the gas-phase reaction Fe(CO)4(NCMe) → Fe(CO)4 + MeCN, NCMe: acetonitrile by PBE0-D3(BJ) => reactant Fe-N distance to the leaving group 1.922 angstrom, overall Wiberg-Mayer bond order between the leaving ligand and the rest of the complex 0.38, k_rel (relaxed force constant) of the bond undergoing dissociation 173 N/m, net charge on the dissociating ligand in the undissociated reactant from Bader analysis 0.02 e, vertical electronic dissociation energy (unrelaxed fragments) 176 kJ mol⁻¹
the gas-phase reaction Fe(CO)4(NH3) → Fe(CO)4 + NH3 by PBE0-D3(BJ) => reactant Fe-N distance to the leaving group 2.068 angstrom, overall Wiberg-Mayer bond order between the leaving ligand and the rest of the complex 0.33, k_rel (relaxed force constant) of the bond undergoing dissociation 137 N/m, net charge on the dissociating ligand in the undissociated reactant from Bader analysis 0.17 e, vertical electronic dissociation energy (unrelaxed fragments) 184 kJ mol⁻¹